Simulation summary

crystal  symmetry  system  experiment  method  result
Nd2Co15Ga2  No. 166  -  -  PBE  unit cell dimension a 8.440 Å; length of lattice vector c 12.29 Å
LaLuTa2O8  No. 5  under biaxial strain of -1.2% in the (100) plane  -  PBEsol  unit cell dimension a 7.013 Å; b 10.93 Å; length of lattice vector c 5.014 Å; crystallographic density D_x 8.929 g/cc; mean nearest-neighbour distance 1.975 Å; d_min(O–first shell) 1.864 Å
Sc3In2N5  No. 71  -  -  PBEsol  unit cell dimension a 3.225 Å; b 4.548 Å; length of lattice vector c 15.98 Å; crystallographic density D_x 6.158 g/cc; mean nearest-neighbour distance 2.243 Å
GaAlNSb  R3m  -  -  PBE+D3(BJ)  unit cell dimension a 3.138 Å; length of lattice vector c 25.08 Å; crystallographic density D_x 5.414 g/cc; mean nearest-neighbour distance 2.115 Å; d_min(Sb–first shell) 2.718 Å; maximum distance from Sb to its first-shell neighbors 2.718 Å
Mg14CuMnO16  P4/mmm  -0.8% biaxial strain in the (001) plane  -  PBEsol  unit cell dimension a 8.401 Å; length of lattice vector c 4.220 Å; crystallographic density D_x 3.985 g/cc; mean nearest-neighbour distance 2.070 Å; d_min(Mn–first shell) 2.081 Å; maximum distance from Mn to its first-shell neighbors 2.110 Å
BC2P  P2221  -3.6% uniaxial strain along [100]  -  PBE  unit cell dimension a 3.910 Å; b 4.105 Å; length of lattice vector c 4.066 Å; crystallographic density D_x 3.348 g/cc; mean nearest-neighbour distance 1.698 Å; d_min(C–first shell) 1.647 Å
Te (tellurium)  No. 123  -  Te (hexagonal-rhombohedral, P3121): density = 6.25 g/cm³  PBEsol  unit cell dimension a 3.148 Å; length of lattice vector c 3.127 Å; crystallographic density D_x 6.838 g/cc; mean nearest-neighbour distance 3.127 Å
Zr3Nb2O10  No. 12  -  -  PBEsol  unit cell dimension a 11.78 Å; b 3.557 Å; length of lattice vector c 8.683 Å; crystallographic density D_x 6.508 g/cc; mean nearest-neighbour distance 2.153 Å; angle β between the conventional lattice vectors a and c 119.7 °
Sr2HfTiO6  No. 123  at a pressure of 6 GPa  -  PBE  unit cell dimension a 4.013 Å; length of lattice vector c 7.960 Å; crystallographic density D_x 6.445 g/cc; mean nearest-neighbour distance 2.130 Å; d_min(Ti–first shell) 1.914 Å; maximum distance from Ti to its first-shell neighbors 2.007 Å
Zn3S2Se  Cm  -0.8% uniaxial strain along [100]  -  r2SCAN  unit cell dimension a 14.26 Å; b 3.877 Å; length of lattice vector c 9.261 Å; crystallographic density D_x 4.573 g/cc; mean nearest-neighbour distance 2.347 Å; d_min(Se–first shell) 2.414 Å
Zn6S3SeTe2  P3m1  -1.6% biaxial strain in the (0001) plane  -  PBEsol  unit cell dimension a 3.923 Å; length of lattice vector c 19.86 Å; crystallographic density D_x 5.162 g/cc; mean nearest-neighbour distance 2.379 Å; d_min(Se–first shell) 2.415 Å; maximum distance from Se to its first-shell neighbors 2.425 Å
CrFeCN  No. 156  under biaxial strain of -2.4% in the (0001) plane  -  PBE  unit cell dimension a 3.234 Å; length of lattice vector c 4.239 Å; crystallographic density D_x 5.790 g/cc; mean nearest-neighbour distance 1.878 Å; d_min(N–first shell) 1.867 Å; maximum distance from N to its first-shell neighbors 2.351 Å
10H-zinc sulfide  No. 186  P63mc starting geometry (form 1)  a = 3.824, c = 31.2 Å (wurtzite 10H); ZnS (β, hexagonal 6mm, P63mc): density = 4.1 g/cm³ (single crystal)  r2SCAN  unit cell dimension a 3.809 Å; length of lattice vector c 31.11 Å; crystallographic density D_x 4.139 g/cc; mean nearest-neighbour distance 2.332 Å; shortest distance between zinc and a neighbouring atom 2.332 Å
Li4Rh2ZnPb  R3m  -  -  PBEsol  unit cell dimension a 4.338 Å; length of lattice vector c 21.19 Å; crystallographic density D_x 7.302 g/cc; mean nearest-neighbour distance 2.552 Å
Fe6As2P  Imm2  -  -  PBE  unit cell dimension a 6.590 Å; b 10.45 Å; length of lattice vector c 6.235 Å
CaCoNiAs2  No. 119  -  -  PBEsol  unit cell dimension a 3.988 Å; length of lattice vector c 10.02 Å; crystallographic density D_x 6.412 g/cc; mean nearest-neighbour distance 2.478 Å; d_min(Ni–first shell) 2.319 Å; maximum distance from Ni to its first-shell neighbors 2.319 Å